Relaxed structures from a DFT study of these cases, among others:
- a bilayer of α-In2Se3-type Al2Se3 (fourfold side down) in AbBcA BaAcB stacking; sites lettered from the bottom, anions in capitals
- a bilayer of α-In2Se3-type Al2Se3 (fourfold side down) in AbBcA CbBaC stacking; sites lettered from the bottom, anions in capitals
- a bilayer of α-In2Se3-type Al2Se3 (fourfold side down) midway between AbBcA BaAcB and AbBcA CbBaC stacking; sites lettered from the bottom, anions in capitals
- a bilayer of α-In2Se3-type Al2Se3 (fourfold side down) in AbBcA AcCbA stacking; sites lettered from the bottom, anions in capitals
- a bilayer of α-In2Se3-type Al2Se3 (fourfold side down) sliding from AbBcA BaAcB to AbBcA CbBaC stacking; sites lettered from the bottom, anions in capitals
- a bilayer of α-In2Se3-type Al2Se3 (fourfold side down) with its upper layer shifted 1/6 of the cell's long diagonal from AbBcA AcCbA stacking; sites lettered from the bottom, anions in capitals
- a bilayer of α-In2Se3-type Al2Se3 (fourfold side down) with its upper layer shifted 5/12 of the cell's long diagonal from AbBcA AcCbA stacking; sites lettered from the bottom, anions in capitals
- a bilayer of α-In2Se3-type Al2Se3 (fourfold side down) with its upper layer shifted 7/12 of the cell's long diagonal from AbBcA AcCbA stacking; sites lettered from the bottom, anions in capitals

They can include metastable forms, forms that only their symmetry keeps from distorting, and reference structures, such as a clean host or a free molecule. Many lattices were held, and may come from another functional.

A free-standing sheet (4 Al and 6 Se atoms), relaxed in r2SCAN+rVV10:
10
Lattice="3.2459 -1.874 0 3.2459 1.874 0 0 0 30" pbc="T T F"
Se 0 0 6.807
Al 2.164 0 7.922
Se 2.164 0 10.223
Al 4.328 0 11.808
Se 0 0 13.015
Se 0 0 16.985
Al 4.328 0 18.1
Se 4.328 0 20.401
Al 2.164 0 21.987
Se 0 0 23.193

A free-standing sheet (4 Al and 6 Se atoms), relaxed in r2SCAN+rVV10 with the layers' lateral shift held:
10
Lattice="3.2459 -1.874 0 3.2459 1.874 0 0 0 30" pbc="T T F"
Se 0.053 0 6.965
Al 2.217 0 8.08
Se 2.155 0 10.38
Al 4.281 0 11.966
Se 6.442 0 13.173
Se 1.151 0 16.828
Al 5.475 0 17.942
Se 5.39 0 20.242
Al 3.187 0 21.829
Se 1.027 0 23.035

A free-standing sheet (4 Al and 6 Se atoms), relaxed in r2SCAN+rVV10:
10
Lattice="3.2459 -1.874 0 3.2459 1.874 0 0 0 30" pbc="T T F"
Se 0 0 7.122
Al 2.164 0 8.237
Se 2.164 0 10.538
Al 4.328 0 12.123
Se 0 0 13.329
Se 2.164 0 16.672
Al 0 0 17.785
Se 0 0 20.086
Al 4.328 0 21.672
Se 2.164 0 22.878

A free-standing sheet (4 Al and 6 Se atoms), relaxed in r2SCAN+rVV10 with the layers' lateral shift held:
10
Lattice="3.2459 -1.874 0 3.2459 1.874 0 0 0 30" pbc="T T F"
Se 6.47 0 7.09
Al 2.142 0 8.203
Se 2.168 0 10.505
Al 4.347 0 12.091
Se 0.021 0 13.298
Se 2.68 0 16.704
Al 0.517 0 17.817
Se 0.548 0 20.118
Al 4.89 0 21.705
Se 2.725 0 22.911

A free-standing sheet (4 Al and 6 Se atoms), relaxed in r2SCAN+rVV10 with the layers' lateral shift held:
10
Lattice="3.2459 -1.874 0 3.2459 1.874 0 0 0 30" pbc="T T F"
Se 6.487 0 7.056
Al 2.159 0 8.171
Se 2.165 0 10.472
Al 4.332 0 12.058
Se 0.006 0 13.264
Se 3.242 0 16.736
Al 1.077 0 17.851
Se 1.084 0 20.152
Al 5.413 0 21.738
Se 3.249 0 22.944

A free-standing sheet (4 Al and 6 Se atoms), relaxed in r2SCAN+rVV10 with the layers' lateral shift held:
10
Lattice="3.2459 -1.874 0 3.2459 1.874 0 0 0 30" pbc="T T F"
Se 0.014 0 7.083
Al 2.177 0 8.197
Se 2.161 0 10.499
Al 4.316 0 12.084
Se 6.48 0 13.291
Se 3.807 0 16.71
Al 1.641 0 17.823
Se 1.617 0 20.125
Al 5.934 0 21.711
Se 3.771 0 22.918

A free-standing sheet (4 Al and 6 Se atoms), relaxed in r2SCAN+rVV10:
10
Lattice="3.2459 -1.874 0 3.2459 1.874 0 0 0 30" pbc="T T F"
Se 0 0 7.12
Al 2.164 0 8.234
Se 2.164 0 10.535
Al 4.328 0 12.12
Se 0 0 13.326
Se 4.328 0 16.674
Al 2.164 0 17.788
Se 2.164 0 20.089
Al 0 0 21.674
Se 4.328 0 22.881

A free-standing sheet (4 Al and 6 Se atoms), relaxed in r2SCAN+rVV10 with the layers' lateral shift held:
10
Lattice="3.2459 -1.874 0 3.2459 1.874 0 0 0 30" pbc="T T F"
Se 6.442 0 6.962
Al 2.115 0 8.076
Se 2.174 0 10.376
Al 4.371 0 11.962
Se 0.045 0 13.169
Se 5.353 0 16.832
Al 3.193 0 17.946
Se 3.26 0 20.246
Al 1.131 0 21.833
Se 5.456 0 23.039

A free-standing sheet (4 Al and 6 Se atoms), relaxed in rev-vdW-DF2:
10
Lattice="3.2604 -1.8824 0 3.2604 1.8824 0 0 0 30" pbc="T T F"
Se 0 0 6.788
Al 2.174 0 7.925
Se 2.174 0 10.25
Al 4.347 0 11.831
Se 0 0 13.062
Se 0 0 16.939
Al 4.347 0 18.077
Se 4.347 0 20.403
Al 2.174 0 21.985
Se 0 0 23.214

A free-standing sheet (4 Al and 6 Se atoms), relaxed in rev-vdW-DF2 with the layers' lateral shift held:
10
Lattice="3.2604 -1.8824 0 3.2604 1.8824 0 0 0 30" pbc="T T F"
Se 0.064 0 6.949
Al 2.237 0 8.087
Se 2.159 0 10.41
Al 4.293 0 11.993
Se 6.461 0 13.223
Se 1.175 0 16.779
Al 5.517 0 17.917
Se 5.404 0 20.239
Al 3.187 0 21.823
Se 1.018 0 23.052

A free-standing sheet (4 Al and 6 Se atoms), relaxed in rev-vdW-DF2:
10
Lattice="3.2604 -1.8824 0 3.2604 1.8824 0 0 0 30" pbc="T T F"
Se 0 0 7.1
Al 2.174 0 8.237
Se 2.174 0 10.563
Al 4.347 0 12.143
Se 0 0 13.373
Se 2.174 0 16.627
Al 0 0 17.765
Se 0 0 20.09
Al 4.347 0 21.672
Se 2.174 0 22.902

A free-standing sheet (4 Al and 6 Se atoms), relaxed in rev-vdW-DF2 with the layers' lateral shift held:
10
Lattice="3.2604 -1.8824 0 3.2604 1.8824 0 0 0 30" pbc="T T F"
Se 6.494 0 7.072
Al 2.147 0 8.209
Se 2.18 0 10.534
Al 4.369 0 12.115
Se 0.025 0 13.345
Se 2.686 0 16.655
Al 0.514 0 17.793
Se 0.554 0 20.118
Al 4.916 0 21.7
Se 2.741 0 22.93

A free-standing sheet (4 Al and 6 Se atoms), relaxed in rev-vdW-DF2 with the layers' lateral shift held:
10
Lattice="3.2604 -1.8824 0 3.2604 1.8824 0 0 0 30" pbc="T T F"
Se 6.514 0 7.043
Al 2.167 0 8.18
Se 2.175 0 10.505
Al 4.352 0 12.085
Se 0.007 0 13.316
Se 3.255 0 16.685
Al 1.081 0 17.822
Se 1.09 0 20.148
Al 5.438 0 21.73
Se 3.264 0 22.959

A free-standing sheet (4 Al and 6 Se atoms), relaxed in rev-vdW-DF2 with the layers' lateral shift held:
10
Lattice="3.2604 -1.8824 0 3.2604 1.8824 0 0 0 30" pbc="T T F"
Se 0.016 0 7.068
Al 2.19 0 8.205
Se 2.17 0 10.53
Al 4.333 0 12.111
Se 6.506 0 13.341
Se 3.828 0 16.66
Al 1.652 0 17.797
Se 1.623 0 20.122
Al 5.958 0 21.704
Se 3.785 0 22.934

A free-standing sheet (4 Al and 6 Se atoms), relaxed in rev-vdW-DF2:
10
Lattice="3.2604 -1.8824 0 3.2604 1.8824 0 0 0 30" pbc="T T F"
Se 0 0 7.098
Al 2.174 0 8.234
Se 2.174 0 10.56
Al 4.347 0 12.14
Se 0 0 13.37
Se 4.347 0 16.63
Al 2.174 0 17.768
Se 2.174 0 20.093
Al 0 0 21.675
Se 4.347 0 22.905

A free-standing sheet (4 Al and 6 Se atoms), relaxed in rev-vdW-DF2 with the layers' lateral shift held:
10
Lattice="3.2604 -1.8824 0 3.2604 1.8824 0 0 0 30" pbc="T T F"
Se 6.463 0 6.94
Al 2.116 0 8.077
Se 2.188 0 10.401
Al 4.396 0 11.983
Se 0.052 0 13.214
Se 5.364 0 16.787
Al 3.196 0 17.925
Se 3.282 0 20.249
Al 1.145 0 21.832
Se 5.489 0 23.062

A free-standing sheet (4 Al and 6 Se atoms), relaxed in optB86b-vdW:
10
Lattice="3.2573 -1.8806 0 3.2573 1.8806 0 0 0 30" pbc="T T F"
Se 0 0 6.787
Al 2.172 0 7.926
Se 2.172 0 10.251
Al 4.343 0 11.831
Se 0 0 13.064
Se 0 0 16.937
Al 4.343 0 18.078
Se 4.343 0 20.403
Al 2.172 0 21.984
Se 0 0 23.215

A free-standing sheet (4 Al and 6 Se atoms), relaxed in optB86b-vdW with the layers' lateral shift held:
10
Lattice="3.2573 -1.8806 0 3.2573 1.8806 0 0 0 30" pbc="T T F"
Se 0.064 0 6.946
Al 2.236 0 8.086
Se 2.157 0 10.409
Al 4.289 0 11.991
Se 6.455 0 13.223
Se 1.175 0 16.779
Al 5.513 0 17.92
Se 5.398 0 20.242
Al 3.184 0 21.825
Se 1.017 0 23.055

A free-standing sheet (4 Al and 6 Se atoms), relaxed in optB86b-vdW:
10
Lattice="3.2573 -1.8806 0 3.2573 1.8806 0 0 0 30" pbc="T T F"
Se 0 0 7.095
Al 2.172 0 8.234
Se 2.172 0 10.559
Al 4.343 0 12.139
Se 0 0 13.37
Se 2.172 0 16.63
Al 0 0 17.77
Se 0 0 20.095
Al 4.343 0 21.676
Se 2.172 0 22.907

A free-standing sheet (4 Al and 6 Se atoms), relaxed in optB86b-vdW with the layers' lateral shift held:
10
Lattice="3.2573 -1.8806 0 3.2573 1.8806 0 0 0 30" pbc="T T F"
Se 6.488 0 7.066
Al 2.146 0 8.206
Se 2.178 0 10.53
Al 4.365 0 12.111
Se 0.024 0 13.342
Se 2.684 0 16.659
Al 0.514 0 17.799
Se 0.553 0 20.123
Al 4.911 0 21.705
Se 2.738 0 22.936

A free-standing sheet (4 Al and 6 Se atoms), relaxed in optB86b-vdW with the layers' lateral shift held:
10
Lattice="3.2573 -1.8806 0 3.2573 1.8806 0 0 0 30" pbc="T T F"
Se 6.508 0 7.038
Al 2.165 0 8.177
Se 2.173 0 10.502
Al 4.347 0 12.081
Se 0.007 0 13.314
Se 3.252 0 16.687
Al 1.08 0 17.827
Se 1.089 0 20.152
Al 5.433 0 21.733
Se 3.261 0 22.964

A free-standing sheet (4 Al and 6 Se atoms), relaxed in optB86b-vdW with the layers' lateral shift held:
10
Lattice="3.2573 -1.8806 0 3.2573 1.8806 0 0 0 30" pbc="T T F"
Se 0.015 0 7.061
Al 2.187 0 8.2
Se 2.167 0 10.525
Al 4.33 0 12.105
Se 6.501 0 13.337
Se 3.823 0 16.664
Al 1.648 0 17.804
Se 1.621 0 20.129
Al 5.954 0 21.71
Se 3.783 0 22.941

A free-standing sheet (4 Al and 6 Se atoms), relaxed in optB86b-vdW:
10
Lattice="3.2573 -1.8806 0 3.2573 1.8806 0 0 0 30" pbc="T T F"
Se 0 0 7.092
Al 2.172 0 8.231
Se 2.172 0 10.556
Al 4.343 0 12.135
Se 0 0 13.367
Se 4.343 0 16.634
Al 2.172 0 17.773
Se 2.172 0 20.098
Al 0 0 21.679
Se 4.343 0 22.91

A free-standing sheet (4 Al and 6 Se atoms), relaxed in optB86b-vdW with the layers' lateral shift held:
10
Lattice="3.2573 -1.8806 0 3.2573 1.8806 0 0 0 30" pbc="T T F"
Se 6.456 0 6.938
Al 2.113 0 8.077
Se 2.187 0 10.4
Al 4.392 0 11.982
Se 0.052 0 13.214
Se 5.358 0 16.788
Al 3.192 0 17.928
Se 3.279 0 20.251
Al 1.144 0 21.834
Se 5.484 0 23.065

A free-standing sheet (4 Al and 6 Se atoms), relaxed in LDA:
10
Lattice="3.2142 -1.8557 0 3.2142 1.8557 0 0 0 30" pbc="T T F"
Se 0 0 6.871
Al 2.143 0 7.999
Se 2.143 0 10.303
Al 4.286 0 11.852
Se 0 0 13.075
Se 0 0 16.926
Al 4.286 0 18.056
Se 4.286 0 20.361
Al 2.143 0 21.912
Se 0 0 23.134

A free-standing sheet (4 Al and 6 Se atoms), relaxed in LDA with the layers' lateral shift held:
10
Lattice="3.2142 -1.8557 0 3.2142 1.8557 0 0 0 30" pbc="T T F"
Se 0.045 0 7.031
Al 2.187 0 8.159
Se 2.13 0 10.463
Al 4.249 0 12.012
Se 6.388 0 13.236
Se 1.131 0 16.766
Al 5.413 0 17.896
Se 5.335 0 20.2
Al 3.166 0 21.752
Se 1.025 0 22.974

A free-standing sheet (4 Al and 6 Se atoms), relaxed in LDA:
10
Lattice="3.2142 -1.8557 0 3.2142 1.8557 0 0 0 30" pbc="T T F"
Se 0 0 7.215
Al 2.143 0 8.342
Se 2.143 0 10.647
Al 4.286 0 12.195
Se 0 0 13.419
Se 2.143 0 16.582
Al 0 0 17.712
Se 0 0 20.018
Al 4.286 0 21.568
Se 2.143 0 22.791

A free-standing sheet (4 Al and 6 Se atoms), relaxed in LDA with the layers' lateral shift held:
10
Lattice="3.2142 -1.8557 0 3.2142 1.8557 0 0 0 30" pbc="T T F"
Se 6.403 0 7.182
Al 2.117 0 8.31
Se 2.15 0 10.614
Al 4.306 0 12.163
Se 0.023 0 13.387
Se 2.649 0 16.615
Al 0.508 0 17.745
Se 0.547 0 20.05
Al 4.845 0 21.601
Se 2.701 0 22.823

A free-standing sheet (4 Al and 6 Se atoms), relaxed in LDA with the layers' lateral shift held:
10
Lattice="3.2142 -1.8557 0 3.2142 1.8557 0 0 0 30" pbc="T T F"
Se 6.421 0 7.15
Al 2.136 0 8.278
Se 2.145 0 10.582
Al 4.291 0 12.13
Se 0.007 0 13.354
Se 3.209 0 16.647
Al 1.065 0 17.777
Se 1.075 0 20.083
Al 5.362 0 21.633
Se 3.219 0 22.856

A free-standing sheet (4 Al and 6 Se atoms), relaxed in LDA with the layers' lateral shift held:
10
Lattice="3.2142 -1.8557 0 3.2142 1.8557 0 0 0 30" pbc="T T F"
Se 0.013 0 7.176
Al 2.156 0 8.304
Se 2.139 0 10.609
Al 4.275 0 12.156
Se 6.417 0 13.38
Se 3.77 0 16.621
Al 1.624 0 17.751
Se 1.6 0 20.057
Al 5.877 0 21.606
Se 3.735 0 22.83

A free-standing sheet (4 Al and 6 Se atoms), relaxed in LDA:
10
Lattice="3.2142 -1.8557 0 3.2142 1.8557 0 0 0 30" pbc="T T F"
Se 0 0 7.212
Al 2.143 0 8.34
Se 2.143 0 10.645
Al 4.286 0 12.192
Se 0 0 13.416
Se 4.286 0 16.585
Al 2.143 0 17.715
Se 2.143 0 20.021
Al 0 0 21.571
Se 4.286 0 22.794

A free-standing sheet (4 Al and 6 Se atoms), relaxed in LDA with the layers' lateral shift held:
10
Lattice="3.2142 -1.8557 0 3.2142 1.8557 0 0 0 30" pbc="T T F"
Se 6.39 0 7.022
Al 2.105 0 8.15
Se 2.154 0 10.454
Al 4.316 0 12.003
Se 0.034 0 13.227
Se 5.31 0 16.775
Al 3.17 0 17.905
Se 3.23 0 20.21
Al 1.11 0 21.761
Se 5.394 0 22.983

A free-standing sheet (4 Al and 6 Se atoms), relaxed in r2SCAN+rVV10 with the layers' lateral shift held:
10
Lattice="3.2459 -1.874 0 3.2459 1.874 0 0 0 30" pbc="T T F"
Se 3.242 1.833 7.016
Al 2.16 -0.041 8.13
Se 2.164 0.008 10.431
Al 4.331 0.035 12.018
Se 3.25 -1.836 13.225
Se 3.239 0.417 16.776
Al 1.075 0.42 17.89
Se 1.085 0.484 20.19
Al 5.415 0.512 21.778
Se 3.251 0.509 22.984
